compound, symmetry, theory, remark, result
B3 Y7, P3, r2SCAN meta-GGA, the magnetic order is undecided, largest atomic magnetic moment 0.35 μ_B; μ0M 0.01 T; magnitude of the spin polarization at the Fermi level 1 %; ferromagnetic stabilization energy relative to the lowest competing magnetic order -6 meV per magnetic atom
ordered Ta0.5Nb0.5O2, P2_1, HSE06 hybrid DFT, -, computed band gap 1.12 eV